Computed values

[TM] lutetium gadolinium oxide LuGdO4 (Cm, No. 8) (remark: doubtful): mean electron mass = 2.47 electron masses
[HSE06] Ga2AlN2As (P3m1, No. 156), under an applied pressure of 6 GPa: volume = 13.7 Å³ per atom
[r2SCAN] calcium tungsten oxide CaWO4 (P2/c, No. 13), biaxially strained by -1.6% in the (100) plane: energy relative to the unstrained cell = 3.813 meV/atom, mean in-plane stress, positive in tension = -3.059 GPa
[GAM] intermetallic Nb2Ru (P4/mmm, No. 123): density of states within about 0.2 eV of the Fermi level = 0.941 states/eV per atom
[r2SCAN] molybdenum bromide MoBr3 (C2/m, No. 12), cell parameters taken from MoCl3: net moment = 0.00 μB per atom
[r2SCAN] Cu3SbTe3S (R3m, No. 160): density of states within about 0.4 eV of the Fermi level = 0.476 states/eV per atom, highest zone-centre vibration of the computed cell = 278.8 cm⁻¹, energy of mixing from Cu3SbS4 and Cu3SbTe4 in the P-43m structure = 29.89 meV/atom
[MACE-MPA-0 (machine-learned potential)] Hf2Zr4TiVN4 (Imm2, No. 44) (remark: doubtful: the cell and its end members may not have kept one structure): energy of mixing from HfZr2TiN2 and HfZr2VN2 in the Amm2 structure = 6.830 meV/atom
[PBEsol] SrGe4O9 (C2, No. 5), cell parameters taken from CaGe4O9 (remark: without LO-TO splitting): top optical phonon = 890 cm⁻¹